Calculated properties

Q: What does PET-MAD-S 1.6 (machine-learned potential) give for HgGa4P4Te (R3m, #160)?
A: The volume is 22.6 Å³/atom.

Task: estimate the DFT-PBEsol result for the Nb-Zn-Al compound NbZn2Al (P4/mmm, #123).
Answer: elastic constant C13 86.87 GPa, elastic constant C33 236.8 GPa, elastic constant C44 103.9 GPa, Drude plasma energy (mean over directions) 4.866 eV, Drude plasma energy (in the basal plane) 4.897 eV and Drude plasma energy (along c) 4.804 eV

Q: What does DFT-PBEsol give for AlGeO3 (P-31m, #162)?
A: The mean electron effective mass is 0.40 m_e.

Task: estimate the DFT-PBEsol result for yttrium copper rhodium carbide (YCuRh2C) (P4/mmm, #123) (remark: without LO-TO splitting).
Answer: highest zone-center phonon frequency 498 cm-1

Task: estimate the WC result for yttrium scandium indium nitride (YSc2InN4) (Cmmm, #65) (-0.5% biaxial strain in the (001) plane).
Answer: calculated band gap 0.70 eV

Q: What does DFT-HSE06 give for NaLi2BiBr6 (R3)?
A: The formation energy is -1.37 eV/atom.

Task: estimate the BLYP result for VTiSi2C4 (P3m1).
Answer: formation energy -0.19 eV/atom

Task: estimate the GW (G0W0 from r²SCAN) result for Bi4S3OCl4 (P3m1, #156).
Answer: calculated smallest direct gap 2.725 eV

Q: What does DFT-PBEsol give for Sr4SbPBr2 (I-4m2, #119)?
A: The formation energy is -1.57 eV/atom.

Q: What does HISS give for the Ir-Ni-Pb compound IrNiPb4 (P4/mmm, #123)?
A: The volume is 23.2 Å³/atom.

Task: estimate the MACE-MPA-0 (machine-learned potential) result for 27R-silicon carbide (R3m, #160) (+3% uniaxial strain along [1-100]).
Answer: lowest optical phonon at the zone centre (negative if imaginary) 92.29 cm⁻¹

Q: What does HLE17 give for ordered YOBr0.5I0.5 (P4mm, #99)?
A: The mean electron effective mass is 1.86 m_e.